Calculated properties

* Zn2Y3SrSi2Sb2 (R-3m, rhombohedral), element: Sr: r2SCAN, initial state alone mean initial-state Sr 3d5/2 core-level binding energy 133.15 eV, range of initial-state Sr 3d5/2 binding energies across sites 0.00 eV